DFT results

We ran transition-state theory on optB88-vdW//r2SCAN+rVV10 on the reaction HfCl4 → HfCl3* + Cl* at a full inhibitor layer of acetylacetone (enol) (bound by Hacac → C5H7O2* + ½ H2; 3.4 per nm²), less one molecule per cell, on bare (100) face of TiN (1.78 nm² cell, gas at 10 Pa) (remark: not checked against measurements; from a constrained structure, not a true saddle; the rate leaves out the wait in a deeper state, so may be far too fast; the top may be a constrained point on the way into the layer; with estimated vibrations) and found that its log10 of the net rate per site in s⁻¹ at 150 °C, ignoring competing reactions is 4.2, its log10 of the net rate per site in s⁻¹ at 250 °C, ignoring competing reactions is 4.1 and its log10 of the net rate per site in s⁻¹ at 350 °C, ignoring competing reactions is 4.1. We ran transition-state theory on HSE06-D3(BJ)//r2SCAN+rVV10 on the reaction [CHO2]* + Ru(EtCp)2 → EtCp* + [CHO2]Ru(EtCp) (Ru(EtCp)2 = bis(ethylcyclopentadienyl)ruthenium) at a full inhibitor layer of HCOOH (bound by HCOOH + NH2* → CHO2* + NH3; 4.3 per nm²) on amorphous Si3N4 surface with 4.3 NH2 nm⁻² and 4.3 NH nm⁻² (1.16 nm² cell, gas at 10 Pa) (remark: not checked against measurements; a higher saddle may lie on the way; from a constrained structure, not a true saddle; its edge-sharing tetrahedra may be unusually reactive; one patch of a glass that a learned potential made; the slab has a lower form; with estimated vibrations) and found that its log10 of the net rate per site in s⁻¹ at 150 °C, ignoring competing reactions is -41.8, its log10 of the net rate per site in s⁻¹ at 250 °C, ignoring competing reactions is -34.1 and its log10 of the net rate per site in s⁻¹ at 350 °C, ignoring competing reactions is -28.8. We ran transition-state theory on optB88-vdW//r2SCAN+rVV10 on the reaction Hf(OtBu)4 → Hf(OtBu)3* + OtBu* (Hf(OtBu)4 = tetrakis(tert-butoxo)hafnium) at a full inhibitor layer of acetic acid (bound by AcOH → C2H3O2* + ½ H2; 7.4 per nm²) on clean (110) facet of W (1.48 nm² cell, gas at 10 Pa) (remark: not checked against measurements; a surface atom is drawn up, over an unknown barrier; from a constrained structure, not a true saddle; the final products' energy is unknown; the inhibitors move aside, over an unknown barrier; with estimated vibrations) and found that its log10 of the net rate per site in s⁻¹ at 150 °C, ignoring competing reactions is -91.2, its log10 of the net rate per site in s⁻¹ at 250 °C, ignoring competing reactions is -75.1 and its log10 of the net rate per site in s⁻¹ at 350 °C, ignoring competing reactions is -64.2. When the reaction O-[C3H9Si]* + WF6 → O-WF5* + [C3H9Si]F at a full inhibitor layer of (dimethylamino)trimethylsilane (bound by SiMe3(NMe2) + H* → SiC3H9* + C2H7N; 2.8 per nm²) on amorphous SiO2 with 4.1 OH/nm² (1.45 nm² cell, gas at 10 Pa) is calculated with transition-state theory on optB88-vdW//r2SCAN+rVV10 (remark: not checked against measurements; one patch of a glass that a learned potential made; the slab has a lower form; with estimated vibrations), the log10 of the net rate per site in s⁻¹ at 250 °C, ignoring competing reactions is -12.9, the log10 of the net rate per site in s⁻¹ at 400 °C, ignoring competing reactions is -10.3 and the log10 of the net rate per site in s⁻¹ at 550 °C, ignoring competing reactions is -8.6. We ran transition-state theory on r2SCAN+rVV10 on the reaction HfCp(NMe2)3 → C11H22HfN3* + H* (by C-H scission; HfCp(NMe2)3 = (cyclopentadienyl)tris(dimethylamido)hafnium) at a full inhibitor layer of hexafluoroacetylacetone (enol) (bound by Hhfac → C5HO2F6* + ½ H2; 2.7 per nm²) on bare Cu(111) (1.48 nm² cell, gas at 10 Pa) (remark: not checked against measurements; a product has no bond to the surface, and might desorb; an unconfirmed saddle; assumes that the H is carried off; the inhibitors move aside, over an unknown barrier; with estimated vibrations) and found that its log10 of the net rate per site in s⁻¹ at 150 °C, ignoring competing reactions is -8.8, its log10 of the net rate per site in s⁻¹ at 250 °C, ignoring competing reactions is -7.6 and its log10 of the net rate per site in s⁻¹ at 350 °C, ignoring competing reactions is -6.8. When the reaction O-H* + Hf(NMe2)4 → O-Hf(NMe2)3* + HNMe2 (Hf(NMe2)4 = tetrakis(dimethylamido)hafnium) at a full inhibitor layer of methanesulfonic acid (bound by MeSO3H + OH* → CH3SO3* + H2O; 4.2 per nm²) on amorphous HfO2 with 6.7 OH per nm² (1.19 nm² cell, gas at 10 Pa) is calculated with transition-state theory on r2SCAN+rVV10 (remark: not checked against measurements; a surface atom is drawn up, over an unknown barrier; from a constrained structure, not a true saddle; one patch of a glass that a learned potential made; other bonds change too; the top may be a constrained point on the way into the layer; with estimated vibrations), the log10 of the net rate per site in s⁻¹ at 150 °C, ignoring competing reactions is -14.7, the log10 of the net rate per site in s⁻¹ at 250 °C, ignoring competing reactions is -13.3 and the log10 of the net rate per site in s⁻¹ at 350 °C, ignoring competing reactions is -12.4. When the reaction RuO4 → RuO3* + O* at a full inhibitor layer of N,N-dimethylaniline (bound by PhNMe2 → C8H10N* + ½ H2; 1.9 per nm²), less one molecule per cell, on clean (0001) facet of Ru (1.57 nm² cell, gas at 10 Pa) is calculated with transition-state theory on r2SCAN+rVV10 (remark: not checked against measurements; an unconfirmed saddle; with estimated vibrations), the log10 of the net rate per site in s⁻¹ at 150 °C, ignoring competing reactions is 4.3, the log10 of the net rate per site in s⁻¹ at 250 °C, ignoring competing reactions is 4.3 and the log10 of the net rate per site in s⁻¹ at 350 °C, ignoring competing reactions is 4.2. We ran transition-state theory on HSE06-D3(BJ)//r2SCAN+rVV10 on the reaction O-H* + MoO2Cl2 → O-MoO2Cl* + HCl at a full inhibitor layer of CF3COOH (bound by CF3COOH + OH* → C2O2F3* + H2O; 3.6 per nm²) on amorphous Al2O3 with 7.2 OH per nm² (1.11 nm² cell, gas at 10 Pa) (remark: not checked against measurements; an unconfirmed saddle; one patch of a glass that a learned potential made; other bonds change too; the slab has a lower form; with estimated vibrations) and found that its log10 of the net rate per site in s⁻¹ at 250 °C, ignoring competing reactions is -8.4, its log10 of the net rate per site in s⁻¹ at 400 °C, ignoring competing reactions is -6.7 and its log10 of the net rate per site in s⁻¹ at 550 °C, ignoring competing reactions is -5.5.